{"compound": "interstitial C near the interface of Al2O3 on 4H-SiC(0001)", "system": "0.7 Å into the amorphous Al2O3 from interface 1, the Si face, (0001), of 4H-SiC against Al2O3, bonded to 1 C + 3 Si at charge +2, bonded to 4 Si at charge -2", "method": "HSE06", "remark": "one site in one model; shallow levels aren't counted; includes a wider rearrangement of the stack; the defect moves or rebonds away from this site; its depth differs with its charge", "q(EF = E_VBM), 4H-SiC [e]": 2, "stable charge state at the CBM of 4H-SiC [e]": -2}
{"compound": "the reaction Mo(acac)* + H* → Mo* + Hacac* on Mo(111)", "system": "Hacac: acetylacetone (enol), acac: acetylacetonate", "method": "harmonic transition-state theory on RPBE//rev-vdW-DF2", "remark": "the saddle is only one stage's, and another may be higher; DFT didn't follow the whole path", "log10(kf/s⁻¹) at 200 °C, per site at unit coverages": -7.8, "log10(kf/s⁻¹) at 300 °C, per site at unit coverages": -4.0, "log10(kf/s⁻¹) at 400 °C, per site at unit coverages": -1.3, "log10 of the reverse rate coefficient in s⁻¹ per surface site at 300 °C, for unit coverages of the reacting species": 5.4}
{"compound": "the gas-phase ligand exchange SiH(OCH3)3 + BH3 → SiH2(OCH3)2 + BH2OCH3", "method": "ωB97M-V//ωB97X-D3(BJ)", "remark": "not checked against measurements", "enthalpy of activation at 298 K (singlet pathway, from separated reactants) [kJ/mol]": -5.6}
{"compound": "gallium(III) arsenide", "system": "Os(Ga), charge 0, spin 1/2, about C3v symmetry, nucleus: Ga with 4 As at 2.45 Å, 8.09 Å from the atom with the most spin, mean of 3 alike", "method": "HSE06", "remark": "sensitive to the k-mesh", "spin density integrated over the atom's Voronoi cell [electrons]": 0.005, "spin-up minus spin-down s occupation in the atom's PAW sphere [electrons]": 0.002, "local p-channel spin population (PAW-sphere projection) [electrons]": 0.002, "d-projected spin magnetization within the atom's PAW sphere [electrons]": 0.001}
{"compound": "α-cristobalite SiO2(101) with 4.9 single silanols per nm²", "system": "O atom (in CH5O3Si; bonded to H and O; accepting an H bond from O, donating an H bond to O) of the adsorbed product of the step O-SiH2Me* + O3 → O-SiHMe(OOOH)* (earlier: SiH3Me binds at O-H and loses H as H2), coverage 0.61 per nm²", "method": "PBEsol ΔSCF on r2SCAN+rVV10 geometries", "remark": "its lab check passed, but had no case like this; the product may have lower forms; less sure, as electrons probably drifted into a level that the hole pulls down", "binding energy Eb of the oxygen 1s level with respect to the vacuum level of the surface without adsorbates (calibrated to one measured line) [eV]": 539.40, "O 1s binding energy shift relative to the substrate peak [eV]": 1.45}
{"compound": "HZO", "space_group": "Cmmm", "system": "Pd(i)", "method": "DD-RSH-CAM", "remark": "a lower state may be missing; this method missed its lab check on levels", "zero-phonon line energy E_ZPL for capture of an electron by the defect with charge +2 [eV]": 3.30, "lattice reorganization energy λ (e⁻ capture, initial q = +2) [eV]": 1.61, "vertical emission energy for radiative electron capture by the +2 state [eV]": 1.69, "PL FWHM (300 K, electron capture, initial charge +2) [eV]": 0.85}
{"compound": "interstitial O in non-crystalline Ga-Zn oxide of metal ratio Ga:Zn = 1:2", "system": "relative to (1/2)O2 with EF at the CB minimum, site whose relaxed q = 0 state is a peroxy group, bonds in Å: first O to Ga 1.86 and Zn 2.09, second O to Zn 1.91 and 2.12", "method": "DD-PBE0", "remark": "a learned potential made the glass; not checked against measurements, and a related check on crystals missed; one site in one model", "ΔEf (charge 0) [eV]": 1.22, "ΔEf (charge -2) [eV]": -2.51}
{"compound": "reaction Al(acac)(CH3)2* → Al(acac)(CH3)* + CH3* on Al/Cu-terminated η2-CuAl(001) (axes b < c < a)", "system": "acac: acetylacetonate", "method": "harmonic transition-state theory on r2SCAN+rVV10//rev-vdW-DF2", "remark": "the same calculation in rev-vdW-DF2 missed its lab check on barriers", "200 °C forward rate constant, log10(k/s⁻¹)": 8.5, "300 °C forward rate constant, log10(k/s⁻¹)": 9.2, "400 °C forward rate constant, log10(k/s⁻¹)": 9.7, "log10 of the reverse rate coefficient in s⁻¹ per surface site at 300 °C, for unit coverages of the reacting species": 4.4, "log10 of the reactive sticking coefficient at 300 °C": 0.0}
{"compound": "amorphous HfO2 with 6.7 OH per nm²", "system": "C atom (in a molecule with no bond to the surface; bonded to 2 H and 2 C; one of 2 alike) of intact adsorbed 3-hexyne, coverage 0.84 per nm²", "method": "r2SCAN on r2SCAN+rVV10 geometries", "remark": "one small patch, and a learned potential made the glass", "initial-state Bader charge of C (no core hole) [e]": 0.14, "final-state Bader charge of C, including the core-hole charge [e]": -1.08, "Bader electrons gained by the adsorbate upon core-hole creation (overestimates the charge transfer)": 0.10, "max–min spread in initial-state C 1s chemical shifts among like atoms [eV]": 0.21}
{"compound": "VN", "space_group": "P-6m2", "system": "Hf on V's site, rich limits set by the pure elements or spontaneous vacancies, ignoring other compounds", "method": "r2SCAN", "remark": "not checked against measurements", "solution energy of Hf under V-rich conditions, relative to bulk Hf [eV]": 0.97, "solution energy of Hf under N-rich conditions, relative to bulk Hf [eV]": -1.74}
{"compound": "an extra Zn atom in amorphous W36Si14N50", "system": "relaxed from the largest voids, mean over sites", "method": "r2SCAN", "remark": "this method missed its lab check; a learned potential made the glass; some hops end in hardly any well; single hops understate the barrier to diffusion", "minimum single-hop barrier [eV]": 1.21, "solution energy at the saddle point of the lowest-barrier hop, relative to bulk Zn [eV]": 1.47}
{"compound": "luzonite-type Ga3AlAs4", "system": "K(Ga), chemically ordered alloy, elemental reservoirs (Δμi = 0 for all species)", "method": "HSE06", "remark": "not checked against measurements", "energy of defect formation with the Fermi level at the gap centre [eV]": 3.47, "lowest-formation-energy charge state at midgap [e]": -2, "E_form at the VBM (q = +1) [eV]": 3.46, "E_form at the VBM (q = 0) [eV]": 3.74, "E_form at the VBM (q = -1) [eV]": 4.37, "E_form at the VBM (q = -2) [eV]": 5.14}